Computed values

crystal, symmetry, method, density [g/cc], average distance from each atom to its closest neighbor [Å], length of lattice vector a [Å], lattice parameter b [Å], unit cell dimension c [Å], average distance from Te to the nearest atom [Å]
orthorhombic BeHg3Te2S2, Cmm2, DFT (PBEsol), 7.345, 2.387, 8.369, 8.567, 5.866, 2.488